DFT results

Formula & Symmetry & Functional & CIELAB lightness & CIE 1976 a* coordinate & Color parameter b* & Metric chroma C*$_{ab}$ \\
\hline
LaCo2B2C & I4/mmm & r2SCAN meta-GGA & 80 & -2 & 4 & 5 \\
CuScGe & Pnma, No. 62 & r2SCAN meta-GGA & 77 & 0.00 & 5 & 5 \\